Computed values

DFT (r2SCAN) gives an In atom (bonded to 6 O; 2.63 Å from the defect) at interstitial H (charge +1; as a hydroxyl; nearest metals In at 2.5 Å, Ga at 2.6 Å, Zn at 2.6 Å, In at 2.6 Å and In at 2.7 Å) in a-In–Ga–Zn–O with cation ratio In:Ga:Zn = 3:1:1 (remark: not checked against measurements; a learned potential made the glass; without the cell's charged background, about 0.2 eV higher per unit of positive charge; with the core hole its sign may differ) an initial-state In 1s binding-energy shift (relative to its element's mean in the defect-free film) of -0.11 eV and an initial-state In 1s binding-energy shift (relative to the same atom without the defect) of 0.20 eV.

DFT (r2SCAN) predicts that an In atom (neighbours O at 2.08, 2.12, 2.15 and 2.15 Å; H at 1.85 Å; nearest metal Zn at 3.13 Å; 1.85 Å from the defect) at an O vacancy holding two H (charge 0; as two H on metals; the missing O was bonded to 2 In and 2 Zn; nearest metals Zn at 2.1 Å, In at 2.3 Å, In at 2.5 Å, In at 3.0 Å and Zn at 3.3 Å) in a-InZnO (In:Zn = 2:1) (remark: not checked against measurements; a learned potential made the glass; includes a lasting rearrangement of the glass; with the core hole its sign may differ) has an initial-state In 1s binding-energy shift (relative to its element's mean in the defect-free film) of 0.20 eV and an initial-state In 1s binding-energy shift (relative to the same atom without the defect) of 0.36 eV.

DFT (r2SCAN) gives an In atom (bonded to 4 O; 3.78 Å from the defect) at an O vacancy holding two H (charge 0; as two H on metals; the missing O was bonded to 3 In and 1 Ga; nearest metals In at 1.9 Å, In at 2.1 Å, Ga at 2.4 Å, In at 2.5 Å and In at 3.9 Å) in a-InGaO (In:Ga = 1:1) (remark: not checked against measurements; a learned potential made the glass; with the core hole its sign may differ) an initial-state In 1s binding-energy shift (relative to its element's mean in the defect-free film) of 0.39 eV and an initial-state In 1s binding-energy shift (relative to the same atom without the defect) of 0.33 eV.

DFT (r2SCAN) gives an In atom (bonded to 6 O; 3.41 Å from the defect) at an O vacancy holding two H (charge +2; as one H on metal and a hydroxyl; the missing O was bonded to 2 Ga and 1 Zn; nearest metals Ga at 1.9 Å, Ga at 2.2 Å, Zn at 2.6 Å, Ga at 3.0 Å and Ga at 3.6 Å) in a-In–Ga–Zn–O with cation ratio In:Ga:Zn = 1:4:1 (remark: not checked against measurements; a learned potential made the glass; without the cell's charged background, about 0.2 eV higher per unit of positive charge; with the core hole its sign may differ) an initial-state In 1s binding-energy shift (relative to its element's mean in the defect-free film) of -0.13 eV and an initial-state In 1s binding-energy shift (relative to the same atom without the defect) of 0.05 eV.

DFT (r2SCAN) gives an In atom (bonded to 6 O; 3.41 Å from the defect) at interstitial H (charge +1; as a hydroxyl; nearest metals Ga at 2.4 Å, In at 2.6 Å, Ga at 2.7 Å, Ga at 3.1 Å and Ga at 3.2 Å) in a-In–Ga–Zn–O with cation ratio In:Ga:Zn = 3:2:1 (remark: not checked against measurements; a learned potential made the glass; includes a lasting rearrangement of the glass; without the cell's charged background, about 0.2 eV higher per unit of positive charge; with the core hole its sign may differ) an initial-state In 1s binding-energy shift (relative to its element's mean in the defect-free film) of 0.11 eV and an initial-state In 1s binding-energy shift (relative to the same atom without the defect) of 0.14 eV.